Simulation summary

MoAu3 (Pmmn, orthorhombic) was studied in OFR2, where its calculated band gap equals 0.00 eV.
tin ditelluride (Pnnm, orthorhombic) was studied in hybrid DFT (HSE06), where its calculated band gap equals 0.00 eV.
Fe2InSi (P4/mmm, tetragonal) (FM ordering) was studied in DFT (PBEsol), where its calculated band gap equals 0.00 eV.
Within hybrid DFT (HSE06), Cd5MgSe4Te2 (P3m1, trigonal) (+1.6% strain along [11-20], no Poisson relaxation) is found to have a calculated band gap of 1.03 eV.
LaZnP (P6_3/mmc, hexagonal) was studied in DFT (r2SCAN), where its calculated band gap equals 0.00 eV.
RuFeCoGa (F-43m) was studied in HSE03, where its calculated band gap equals 0.00 eV.
Zn7S5Se2 (C2/m) was studied in DFT (LDA), where its calculated band gap equals 0.00 eV.
Within hybrid DFT (HSE06), Tl2GeSe3 (P-1, triclinic) (under biaxial strain of +0.75% in the (001) plane) is found to have a calculated band gap of 1.82 eV. Measurements on unstrained Tl2GeSe3 (triclinic, P-1) find a band gap of 1.7 eV.